First-principles data

With r²SCAN, we obtain for η-W3Co3C an average Bader charge of W of 0.83 e, an average Bader charge of Co of -0.24 e and an average Bader charge of C of -1.77 e.
With r²SCAN shifted to the HSE06 gap + SOC, we obtain for NaAtO3 (space group Pnma, no. 62) a threshold energy for direct absorption of 1 per micrometer of 4.32 eV, a calculated absorption threshold measured from the band-gap energy of 0.12 eV, a threshold energy for direct absorption of 10 per micrometer of 4.44 eV, an absorption coefficient at 589 nm from direct transitions of 0.00 per μm and a η_max of an ideal 0.5 μm thick solar cell (direct transitions only) of 0.0 %.
With r²SCAN, we obtain for Ba3Pt7In2 (space group R-3m) an elastic tensor component C11 of 156 GPa, an elastic tensor component C12 of 68.4 GPa, an elastic tensor component C13 of 77.6 GPa, an elastic tensor component C33 of 185 GPa, an elastic tensor component C44 of 38.4 GPa and an elastic tensor component C14 of 8.7 GPa.
Calculations on Cu4CrTe4 (space group I-42m, no. 121) with r²SCAN yield a plasma energy of 2.52 eV, an rms electron group velocity at E_F of 3.70 ×10⁵ m/s, a λ × ρ_0 of 30.0 ×10⁻¹⁶ Ω m², a ħω_p,min of 2.22 eV, a maximum Drude plasma frequency of 2.66 eV and an electrical resistivity times electron mean free path (ρ·λ) for transport along the best axis of 27.0 ×10⁻¹⁶ Ω m².
Calculations on Pt3SnBi2 (space group Cmcm, no. 63) with r²SCAN yield an elastic tensor component C11 of 154 GPa, an elastic tensor component C12 of 109 GPa, an elastic tensor component C13 of 87.5 GPa, an elastic tensor component C22 of 161 GPa, an elastic tensor component C23 of 89.4 GPa and an elastic tensor component C33 of 228 GPa.
Calculations on HgFeCl2 (space group C2/m, no. 12) with r²SCAN+U+rVV10 shifted to the HSE06 gap yield a refractive index (589 nm, nearly ⊥ ab plane) of 2.12, a refractive index for 589 nm light polarised at an angle of 3° to the a-axis of 2.71 and a refractive index along the b axis at 589 nm of 2.83.
With r²SCAN, we obtain for Rh7Sn (space group Fm-3m) (remark: metallic, and in good metals electrons carry most of the heat) a Wiedemann–Franz electronic thermal conductivity at 300 K of 75 W m⁻¹ K⁻¹, a bulk/shear modulus ratio of 1.97, a longitudinal sound velocity of 5.90 km/s, a transverse acoustic velocity of 3.25 km/s, a mean sound velocity v_m of 3.62 km/s, a Debye temperature (Θ_D) of 443 K and a minimum lattice thermal conductivity κ_min of 1.2 W m⁻¹ K⁻¹.
With r²SCAN, we obtain for CrFeIr2 (space group Pmmm, no. 47) an imaginary dielectric function ε_2 (interband only) at 3 eV of 28 and an imaginary dielectric function ε_2 (interband only) at 5 eV of 8.3.
Calculations on Ca3Au2Ge3 (space group Cmcm, no. 63) with r²SCAN yield a minimum Ge–Ge interatomic distance of 2.51 angstrom, a nearest-neighbour Au–Ge distance of 2.60 angstrom and a nearest-neighbour Ca–Ge distance of 3.10 angstrom.
With r²SCAN, we obtain for YZrRuIr (space group P4mm, no. 99) a formation energy of -0.75 eV atom⁻¹.
With HSE, we obtain for calcium zinc phosphate (space group P-1, no. 2) a calculated smallest direct band-gap energy E_g,dir of 5.94 eV and a calculated band-gap energy (incl. SOC) of 5.89 eV.
Calculations on Y3MnGaS7 (space group P6_3, no. 173) with r²SCAN yield a number of electrons in occupied 4d states per Y atom of 1.7, a number of electrons in occupied 3d states per Mn atom of 5.3, a barycentre of the filled part of the Mn 3d band referenced to the valence band edge E_v of -2.72 eV, a number of electrons in occupied 4s states per Ga atom of 0.9, a barycentre of the filled part of the Ga 4s band referenced to the valence band edge E_v of -8.24 eV and a number of electrons in occupied 4p states per Ga atom of 1.7.
Calculations on C6H15ClN2S (space group P-1, no. 2) with r²SCAN+rVV10 yield a number of electrons in occupied 2p states per C atom of 2.9, a barycentre of the filled part of the C 2p band referenced to the valence band edge E_v of -5.52 eV, a number of electrons in occupied 1s states per H atom of 0.6, a barycentre of the filled part of the H 1s band referenced to the valence band edge E_v of -5.58 eV, a number of electrons in occupied 2p states per N atom of 3.2 and a barycentre of the filled part of the N 2p band referenced to the valence band edge E_v of -6.51 eV.
Calculations on K2Co(CO3)2·4H2O (space group P2_1/c, no. 14) with r²SCAN+U+rVV10 yield a magnitude of the Co quadrupole coupling constant of 102 MHz, a maximum cobalt nuclear quadrupole resonance (NQR) frequency of 20.1 MHz, a main component V_zz of the EFG tensor at C of 3.01 ×10²¹ V/m² and a η of the EFG at C of 0.09.
Calculations on Ni5Ir3 (space group P4/mmm, no. 123) with r²SCAN yield a magnetic moment per atom of 0.49 μ_B/atom.
With r²SCAN+U, we obtain for CsKPuCl6 (space group Cc, no. 9) a calculated bandgap of 1.65 eV.